Calculated properties

Within ωB97M-V/SMD//B3LYP-D4, the second transition state of Ga-Sb bond breaking during aqueous etching of GaSb with HBr (modeled by the Ga(OH)2(H2O)-SbH2 cluster) (3 further explicit waters, etchant at 1 mol/L, its parts already together, direct path with no adduct; at this point: Ga-Br forms and Ga-Sb breaks) is found to have a Wiberg bond index (WBI) for the Ga-Sb bond to the departing group of 0.71, an intrinsic atomic orbital (IAO) charge on the Ga center of 0.99 e, a net atomic charge of the leaving Sb from IAO population analysis of 0.69 e and a Wiberg bond index (WBI) for the incipient Ga–Br bond of 0.48.